Computed values

DFT-HSE06 predicts that trigonal TiCuAl4 (P3m1) has a computed band gap of 0.00 eV.

HSE03 predicts that SnPtSe4 (P2/m) has a computed band gap of 0.00 eV.

HISS+SOC predicts that orthorhombic VWNbC3 (Imm2) has a computed band gap of 0.00 eV.

DFT-r2SCAN predicts that rhombohedral In4LiI5 (R-3m) (in the Ag4LiI5 lattice) has a computed band gap of 0.00 eV.